Simulation summary

Task: estimate the HSE06+D3(BJ) result for an O vacancy with added N near the interface of amorphous HfO2 on monolayer WSe2 (2.0 angstroms inside the HfO2 (amorphous) from interface 1) (remark: one site in one model; includes a wider rearrangement of the stack; this method missed its lab check).
Answer: E_t − E_V (+1/-1, ML WSe2) 0.22 eV

Task: estimate the HISS result for a Se vacancy near the interface of h-BN on monolayer WSe2 (1.6 Å into the monolayer WSe2 from interface 2, at a site bonded to 3 W) (remark: one site in one model; one charge is only metastable; includes a wider rearrangement of the stack; not converged with the cell's size; the same calculation in HSE06 missed its lab check).
Answer: E_t − E_V (-1/-2, ML WSe2) 2.11 eV